When the lanthanum lutetium beryllium sulfide La3LuBeS7 [#173] is calculated with r²SCAN, the S 3p orbital occupancy per atom is 4.7 and the centroid of the occupied S 3p PDOS (E_VBM = 0) is -1.91 eV. When intermetallic La2Pt3GaAl4 [#115] is calculated with r²SCAN, the DOS at E_F with SOC is 0.60 per eV per atom. We ran r²SCAN on Hg3O2Cl2 [#14] and found that its Hg 5d orbital occupancy per atom is 9.9, its centroid of the occupied Hg 5d PDOS (E_VBM = 0) is -5.16 eV, its O 2p orbital occupancy per atom is 5.1, its centroid of the occupied O 2p PDOS (E_VBM = 0) is -2.75 eV, its Cl 3p orbital occupancy per atom is 5.7 and its centroid of the occupied Cl 3p PDOS (E_VBM = 0) is -1.90 eV. We ran r²SCAN+U+rVV10 on the cesium bismuth vanadium iodide CsBiVI6 [#149] and found that its n-type DOS effective mass is 3.4 mₑ, its CB effective density of states at 300 K is 1.6e+20 per cm³, its energy of the next same-spin conduction band above the lowest conduction band is 0.02 eV, its spin splitting between the conduction band edges is 0.01 eV, its hole effective mass is 6.6 mₑ and its effective hole mass for density of states calculations is 4.8 mₑ. When Co3Pt [Pmm2] is calculated with r²SCAN, the reflectivity (450 nm) is 67 %, the reflectivity (550 nm) is 69 %, the reflectivity (633 nm) is 69 % and the reflectivity (650 nm) is 69 %. We ran r²SCAN+rVV10 on the potassium thallium lead chloride KTlPb2Cl8 [#10] and found that its ΔE_hull is 65 meV atom⁻¹, its cohesive energy of the solid is 3.04 eV/atom, its ρ_calc is 4.26 g/cm³ and its E_form (SOC) is -1.319 eV/atom. When C20H20AsF6O4S8 [#2] is calculated with r²SCAN+rVV10, the F 2p orbital occupancy per atom is 5.4 and the occupied F 2p band centre relative to E_F is -6.57 eV. We ran r²SCAN on the radium gadolinium iridium oxide Ra4GdIr3O12 [#166] and found that its Gd 5d orbital occupancy per atom is 1.5, its occupied Gd 5d band centre relative to E_F is -4.02 eV, its Gd 4f orbital occupancy per atom is 7.1, its occupied Gd 4f band centre relative to E_F is -3.32 eV, its Ir 5d orbital occupancy per atom is 6.6 and its occupied Ir 5d band centre relative to E_F is -4.17 eV. When RhSF [#14] is calculated with r²SCAN, the calculated bandgap is 0.71 eV. When the potassium lanthanum gold antimonide KLaAu2Sb2 [#164] is calculated with r²SCAN+rVV10, the cell volume per atom is 28.6 Å³/atom. We ran r²SCAN on the yttrium iridium silicide YIrSi3 [#107] and found that its plasma energy is 4.17 eV, its Fermi-surface rms average of v_F is 6.81 ×10⁵ m/s, its figure of merit ρ_0λ is 20.1 ×10⁻¹⁶ Ω m², its smallest intraband plasma frequency is 4.17 eV, its maximum Drude plasma frequency is 4.18 eV and its resistivity scaling figure of merit ρλ for the best axis is 18.1 ×10⁻¹⁶ Ω m². We ran r²SCAN+rVV10 on the barium niobium sulfide Ba2NbS4 [#139] and found that its elastic stiffness C11 is 143 GPa, its elastic stiffness C12 is 37.7 GPa, its elastic stiffness C13 is 34.8 GPa, its elastic stiffness C33 is 116 GPa, its elastic stiffness C44 is 24.1 GPa and its elastic stiffness C66 is 33.9 GPa. When beta-SnF2 is calculated with r²SCAN, the b-axis electron effective mass is 0.65 mₑ, the effective electron mass in the c direction is 0.76 mₑ and the a-axis electron effective mass is 0.79 mₑ. We ran r²SCAN on Y2Pd9Pt [P4/mmm] and found that its bandwidth of hyperbolic dispersion is 0.00 eV and its mean imaginary part of the interband dielectric function from 800 to 2500 nm is 41. When YSc2Cu4Ge4 [Immm] is calculated with r²SCAN, the ε_2^inter(3 eV) is 17 and the ε_2^inter(5 eV) is 10. We ran r²SCAN on intermetallic Ca2Zn2In [#65] and found that its calculated bandgap is 0.00 eV.